Computed values

| crystal | space group | method | result |
|---|---|---|---|
| C12H9BrN2 | P-1 | r²SCAN+rVV10 | mean Bader basin volume (C) 10.2 Å³; mean Bader basin volume (H) 5.9 Å³; mean Bader basin volume (N) 14.3 Å³; mean Bader basin volume (Br) 43.4 Å³ |
| Sc-Ag-Au compound Sc2AgAu2 | P4/mbm | r2SCAN | mean Bader basin volume (Sc) 11.1 Å³; mean Bader basin volume (Ag) 23.4 Å³; mean Bader basin volume (Au) 26.5 Å³ |
| V-Pd-Ga compound V2Pd8Ga | C2/m | r2SCAN | mean Bader basin volume (V) 10.2 Å³; mean Bader basin volume (Pd) 16.1 Å³; mean Bader basin volume (Ga) 12.2 Å³ |
| Sc3RuAl3Si2 | P-62m | r2SCAN | mean Bader basin volume (Sc) 11.3 Å³; mean Bader basin volume (Ru) 34.2 Å³; mean Bader basin volume (Al) 9.1 Å³; mean Bader basin volume (Si) 29.0 Å³ |
| Ca1 F15 Sb3 | P212121 | r2SCAN | mean Bader basin volume (Ca) 11.5 Å³; mean Bader basin volume (Sb) 12.3 Å³; mean Bader basin volume (F) 15.8 Å³ |
| lanthanum palladium selenide (LaPd4Se2) | P42/mnm | r2SCAN | mean Bader basin volume (La) 21.2 Å³; mean Bader basin volume (Pd) 17.0 Å³; mean Bader basin volume (Se) 19.4 Å³ |
| magnesium ruthenium arsenide (Mg2Ru2As) | P4/mbm | r2SCAN | mean Bader basin volume (Mg) 6.1 Å³; mean Bader basin volume (Ru) 25.0 Å³; mean Bader basin volume (As) 20.6 Å³ |
| C18H18N4O6 | P1 | r²SCAN+rVV10 | mean Bader basin volume (C) 9.3 Å³; mean Bader basin volume (H) 5.7 Å³; mean Bader basin volume (O) 16.4 Å³; mean Bader basin volume (N) 11.5 Å³ |
| Ca-Ag-Au compound Ca2AgAu | Amm2 | r2SCAN | mean Bader basin volume (Ca) 15.4 Å³; mean Bader basin volume (Ag) 34.8 Å³; mean Bader basin volume (Au) 38.0 Å³ |
| gold tin telluride (AuSn3Te2) | I4/mmm | r²SCAN+rVV10 | mean Bader basin volume (Au) 28.6 Å³; mean Bader basin volume (Sn) 23.8 Å³; mean Bader basin volume (Te) 33.9 Å³ |
| YCmS3 | Cmcm | r2SCAN | mean Bader basin volume (Y) 14.2 Å³; mean Bader basin volume (Cm) 19.5 Å³; mean Bader basin volume (S) 27.9 Å³ |
| FeZr2S4 | Cm | r2SCAN | mean Bader basin volume (Fe) 12.4 Å³; mean Bader basin volume (Zr) 12.8 Å³; mean Bader basin volume (S) 25.4 Å³ |
| Ba4 N12 Te1 | R-3 | r2SCAN | mean Bader basin volume (Ba) 27.5 Å³; mean Bader basin volume (N) 14.2 Å³; mean Bader basin volume (Te) 58.8 Å³ |
| Br1 Mo1 O4 Tb1 | P-1 | r2SCAN | mean Bader basin volume (Tb) 14.3 Å³; mean Bader basin volume (Mo) 10.7 Å³; mean Bader basin volume (O) 15.8 Å³; mean Bader basin volume (Br) 35.4 Å³ |
| CoNi2Be3 | Cmmm | r2SCAN | mean Bader basin volume (Co) 15.8 Å³; mean Bader basin volume (Ni) 15.0 Å³; mean Bader basin volume (Be) 1.9 Å³ |
| cubic ZrAl3 | - | r2SCAN | mean Bader basin volume (Zr) 16.5 Å³; mean Bader basin volume (Al) 17.2 Å³ |